formula; symmetry; system; theory; remark; result
AgBaLiGeS4; I-4, No. 82; -; r²SCAN; without LO-TO splitting; ω_max(Γ) 389 cm-1
Sn2Al2Sr3; Immm, No. 71; -; r²SCAN; -; "temperature coefficient of resistance (TCR) at 300 K 0.35 % per K; resistivity ρ at T = 77 K 14 μΩ·cm; lowest 8 nm nanowire resistivity among the three axes at 300 K 73 μΩ·cm; current-weighted carrier mean free path ℓ (300 K) 6.7 nm; Drude lifetime τ_D at T = 300 K 12 fs; Wiedemann–Franz electronic thermal conductivity at 300 K 9.3 W/mK"
IrNa4O4; I4/m, No. 87; -; r²SCAN; -; "maximum phonon frequency 709 cm-1; phonon band centre 292 cm-1; equivalent Debye temperature for the first phonon frequency moment 560 K; largest gap in the vibrational density of states (VDOS) 110 cm-1; zero-point energy correction 54.3 meV/atom; constant-volume specific heat capacity at 298 K 0.534 J/(g K)"
CuDyOSe; P4/nmm, No. 129; -; r²SCAN + spin-orbit coupling; -; "a-axis Seebeck coefficient α_a (undoped, T = 900 K) -530 uV/K; undoped thermopower at 900 K with ∇T along c -842 uV/K"
Bi2SrBa2; Cmc21, No. 36; negative charge carriers (e⁻); HSE06 + spin-orbit coupling; -; "thermopower S with 1e+18 carriers/cm³ at 300 K -377 uV/K; thermopower S with 1e+19 carriers/cm³ at 300 K -191 uV/K; thermopower S with 1e+20 carriers/cm³ at 300 K -63 uV/K; thermopower S with 1e+21 carriers/cm³ at 300 K -27 uV/K"
TaRhSr2O6; I4/m, No. 87; -; r²SCAN + spin-orbit coupling; The undoped crystal's own electrons and holes change the coefficient by 10 μV/K or more up to 10¹⁸ per cm³ at 900 K, and the second set's often at heavier doping and lower temperature too. Those values hang on the gap, and on giving electrons and holes the same relaxation time. r2SCAN usually makes a gap too narrow. HSE06 gives these bands a gap of 2.99 eV; "intrinsic electrical conductivity in the a direction divided by the relaxation time at 900 K 0.0032 ×10¹⁸ per Ω m s; ratio of c-axis electrical conductivity to relaxation time at 900 K without doping 0.0011 ×10¹⁸ per Ω m s"
Mg4Sb2O; I4/mmm, No. 139; -; r²SCAN; without LO-TO splitting; ω_max(Γ) 372 cm-1
YF3; Cmcm, No. 63; -; r²SCAN; -; "RMS atomic displacement (Y, a axis, 298 K) 0.061 Å; b-axis RMS displacement of Y at 298 K 0.076 Å; rms displacement of Y along c at 298 K 0.065 Å; RMS atomic displacement (F, a axis, 298 K) 0.086 Å; b-axis RMS displacement of F at 298 K 0.088 Å; rms displacement of F along c at 298 K 0.090 Å"
Ga2TeS2; I41md; -; r²SCAN+rVV10; -; "mean CLTE (100 K) 5.3 ×10⁻⁶ K⁻¹; mean CLTE (200 K) 8.0 ×10⁻⁶ K⁻¹; mean CLTE (300 K) 8.9 ×10⁻⁶ K⁻¹; mean CLTE (400 K) 9.3 ×10⁻⁶ K⁻¹; mean CLTE (500 K) 9.5 ×10⁻⁶ K⁻¹; mean CLTE (700 K) 9.7 ×10⁻⁶ K⁻¹"
SmSeO3Cl; Pnma, No. 62; -; r²SCAN; -; "strongest IR peak position 648 cm-1; IR intensity of the most intense mode 1055 km/mol; total integrated IR intensity 3654 km/mol; highest polar longitudinal optical phonon frequency 903 cm-1"
TiInCuS3; P21/m, No. 11; -; r²SCAN; -; "shortest Cu–S distance 2.26 Å; shortest Ti–S distance 2.36 Å; shortest In–S distance 2.99 Å"
LiYB4H16; P-42m, No. 111; -; r²SCAN and r²SCAN+rVV10; -; static k value 4.0